{"formula": "Ba2Y4Se3S3", "sg": "No. 12", "xc": "SevenNet-l3i5 (machine-learned potential)", "V/N [A^3/atom]": 26}
{"formula": "Zr3MoRu2Si3", "sg": "No. 38", "xc": "PBEsol", "V/N [A^3/atom]": 16}
{"formula": "PtOF2", "sg": "No. 29", "xc": "rVV10", "V/N [A^3/atom]": 12}
{"formula": "Ta4SiSe8", "sg": "F-43m", "xc": "PBEsol", "V/N [A^3/atom]": 21}
{"formula": "PtPd8", "sg": "I4/mmm", "xc": "EAM (force field)", "V/N [A^3/atom]": 15}
{"formula": "B7N4P3", "sg": "No. 8", "xc": "rVV10", "V/N [A^3/atom]": 12}
{"formula": "Hf3SnO8", "sg": "No. 215", "xc": "PBEsol", "remark": "doubtful: two programs disagree under PBEsol", "V/N [A^3/atom]": 11}
{"formula": "CoNiCu", "sg": "No. 99", "xc": "r²SCAN", "V/N [A^3/atom]": 11}
{"formula": "Pt7Cu4", "sg": "No. 2", "xc": "r²SCAN", "V/N [A^3/atom]": 14}
{"formula": "Sr2Pt2Al3", "sg": "No. 12", "xc": "r²SCAN", "V/N [A^3/atom]": 22}
{"formula": "LaMn2B2", "sg": "Fmmm", "xc": "MACE-MPA-0 (machine-learned potential)", "remark": "doubtful: it relaxed to a cell whose proportions differ from the given one's by over 8%", "V/N [A^3/atom]": 14}
{"formula": "Sc3Rh2In3", "sg": "P-62m", "xc": "PBEsol", "V/N [A^3/atom]": 19}